{"formula": "zircon (ZrSiO₄)", "case": "defect pair of Y substituting for Zr and N substituting for O, charge 0, spin 1, about Cs symmetry", "xc": "DD-PBE0 on HSE06 geometries", "remark": "such values missed their lab check; not corrected for spin contamination; values under 150 MHz may be the supercell's", "spin-spin dipolar zero-field splitting parameter D [MHz]": 45987, "magnitude of the transverse zero-field splitting from dipolar spin-spin coupling alone [MHz]": 36}
{"formula": "corundum (Al₂O₃)", "case": "defect pair of N substituting for O and Mg substituting for Al, charge 0, spin 1, about C1 symmetry", "xc": "hybrid DFT (HSE06)", "remark": "such values missed their lab check; not corrected for spin contamination", "spin-spin dipolar zero-field splitting parameter D [MHz]": 42497, "magnitude of the transverse zero-field splitting from dipolar spin-spin coupling alone [MHz]": 407}
{"formula": "3C-SiC", "sg": "F-43m", "case": "C on Si's site next to a vacancy of Si, 3C polytype, charge -1, spin 3/2, about Cs symmetry", "xc": "r²SCAN on HSE06 geometries", "remark": "such values missed their lab check; not corrected for spin contamination; values under 150 MHz may be the supercell's", "spin-spin dipolar zero-field splitting parameter D [MHz]": -415, "magnitude of the transverse zero-field splitting from dipolar spin-spin coupling alone [MHz]": 112}
{"formula": "cubic Y2O3", "sg": "Ia-3", "case": "N on O's site next to N on O's site, charge +2, spin 1, about C2 symmetry", "xc": "DD-PBE0 on HSE06 geometries", "remark": "such values missed their lab check; not corrected for spin contamination; values under 150 MHz may be the supercell's", "spin-spin dipolar zero-field splitting parameter D [MHz]": 21369, "magnitude of the transverse zero-field splitting from dipolar spin-spin coupling alone [MHz]": 119}
{"formula": "BN", "sg": "F-43m", "case": "O on N's site next to a vacancy of B, charge 0, spin 1, about C3v symmetry", "xc": "r²SCAN on HSE06 geometries", "remark": "such values missed their lab check; not corrected for spin contamination", "spin-spin dipolar zero-field splitting parameter D [MHz]": 3946, "magnitude of the transverse zero-field splitting from dipolar spin-spin coupling alone [MHz]": 0.00}